Computed values

[PBEsol] ScCuBe4 in Cmmm: total magnetic moment per atom = 0.0 μB per atom
[r2SCAN] AlCuSr2O5 in Ima2: crystallographic density Dx = 4.94 g/cm3, ΔE vs. competing phases = 61 meV atom⁻¹, cohesive energy Ec = 5.29 eV/atom, total DOS at the Fermi energy = 0.13 per eV per atom
[r2SCAN] AlMn3V4 in R3m, no spin: formation enthalpy = -0.1 eV/atom
[r2SCAN+rVV10] SnGa3LiP4 in R3m, (11-20) surface: surface energy = 0.9 J m⁻²